Simulation summary

hP12-WB2 in P63/mmc, Cl substituting for B (site 1 of 3), 1 in 32 / PBE / density of electronic states g(E) within roughly 0.4 eV on either side of the Fermi level: 0.305 states/eV per atom
NbW3Se8 in Pmm2, neutral Se vacancy (site 1 of 4), 24-atom cell / r²SCAN+D3(BJ) / density of electronic states g(E) within roughly 0.4 eV on either side of the Fermi level: 0.172 states/eV per atom
Al$_{5}$Mo in R$\bar{3}$c / r²SCAN+rVV10 / density of electronic states g(E) within roughly 0.4 eV on either side of the Fermi level: 0.228 states/eV per atom
Mn$_{2}$BaP$_{2}$ in I4/mmm, selenium-for-phosphorus substitution, 1 out of 10 / PBEsol / density of electronic states g(E) within roughly 0.4 eV on either side of the Fermi level: 0.730 states/eV per atom / DOS spin polarization near E$_{F}$: -30.26 % / total spin moment per cell: 13.59 μB / largest single-site spin moment (m$_{max}$): 1.367 μB
Ta$_{2}$RuFePb$_{4}$O$_{12}$ in I4/mmm / BLYP / density of electronic states g(E) within roughly 0.4 eV on either side of the Fermi level: 0.181 states/eV per atom / DOS spin polarization near E$_{F}$: -69.54 % / largest single-site spin moment (m$_{max}$): 3.750 μB
In$_{5}$Ta$_{6}$ in P6$_{3}$/mmc, neutral vacant indium site (next to 9 Ta), supercell size: 44 atoms / r2SCAN / density of electronic states g(E) within roughly 0.4 eV on either side of the Fermi level: 0.555 states/eV per atom
TiHf$_{2}$N$_{3}$ in I4/mmm / PBE / density of electronic states g(E) within roughly 0.4 eV on either side of the Fermi level: 0.354 states/eV per atom
ZrPtSe2Te2, sheet / PBE (remark: doubtful: the average over energy may be far from the value at the Fermi level itself, and can even change the other way) / density of electronic states g(E) within roughly 0.4 eV on either side of the Fermi level: 0.209 states/eV per atom